DFT results

CH₃OH* dissociation to CH₂OH* + H* on PF₃/Ir(111) with 2.9 PF₃ species/nm², simulation cell of 1.03 nm² in the surface plane by optB88-vdW//rev-vdW-DF2 (remark: the same calculation in rev-vdW-DF2 missed its lab check on clean surfaces' barriers) => activation barrier from the adsorbed reactant 0.85 eV, reverse activation barrier from the separately adsorbed products 0.99 eV, energy of the transition state less that on the clean surface, both relative to the gas -0.06 eV
the reaction Co(tmeda)Cl2* → Co(tmeda)Cl* + Cl* on Co/Si-terminated CoSi(100) precovered with 14.1 Si per nm², 1.56 nm² cell, tmeda: tetramethylethylenediamine by optB88-vdW//rev-vdW-DF2 (remark: the same calculation in rev-vdW-DF2 missed its lab check on clean surfaces' barriers; the surface itself rearranges; an adsorbed state may be short-lived) => activation barrier from the adsorbed reactant 0.05 eV